Computed values

Bi₃InTa₄O₁₆ in P1
functional: r2SCAN with the gap of HSE06, with independent particles
film's extinction coefficient k at 365 nm: 0.00
film's refractive index n at 365 nm: 2.50

Fe₇Ga₃ in C2/m
functional: r²SCAN
net magnetic moment: 1.77 μB per atom

inverse perovskite Sc₃InN
functional: r²SCAN
formation energy: -1.26 eV per atom

ullmannite-type IrSbSe in P213
functional: r2SCAN+rVV10
lattice thermal conductivity in its best direction at 300 K by the Boltzmann equation in r2SCAN: 18.06 W/(m K)
rise in the lattice thermal conductivity in r2SCAN with dispersion forces at 300 K with one isotope of each element: 2.2 %

MgCd4Te5 in I-4m2
functional: HSE06
volume: 35.0 Å³ per atom

Pt₇CdSb₂ in I4/mmm
functional: r²SCAN
bulk modulus: 183 GPa

K₂TeSe₃ in P2₁/c
functional: r2SCAN+rVV10
lattice thermal conductivity along a at 300 K by the Boltzmann equation in r2SCAN: 0.37 W/(m K)
lattice thermal conductivity along b at 300 K by the Boltzmann equation in r2SCAN: 0.82 W/(m K)
lattice thermal conductivity along c at 300 K by the Boltzmann equation in r2SCAN: 0.56 W/(m K)
free path beyond which half of the heat is carried at 300 K by the Boltzmann equation in r2SCAN: 4.3 nm
mean lattice thermal conductivity with one isotope of each element at 300 K by the Boltzmann equation in r2SCAN: 0.58 W/(m K)
share of the heat-carrying phonons' scattering that is by four-phonon collisions at 300 K by the Boltzmann equation in r2SCAN: 17.3 %

CaSc₂O₄ in Pnma
functional: r2SCAN0
theoretical least direct gap: 6.39 eV
density: 3.96 g/cm³
energy above competing phases: -17 meV/atom
expt.: density 3.89 g/cm³

β-BaZn₂As₂ in I4/mmm
functional: r2SCAN+rVV10
density: 6.13 g/cm³
energy above competing phases: 27 meV/atom
cohesive energy: 3.16 eV/atom
states at Fermi level: 0.01 per eV per atom

CuAsO₃ in R3̄
functional: r²SCAN
net magnetic moment: 0.00 μB per atom

Rh₂Si in Pnma
functional: r2SCAN+rVV10
shear modulus: 86 GPa
Young's modulus: 233 GPa

Pr4SiSe3 in I4/mmm
functional: r2SCAN+rVV10
density: 6.27 g/cm³
energy above competing phases: -5 meV/atom
states at Fermi level: 0.35 per eV per atom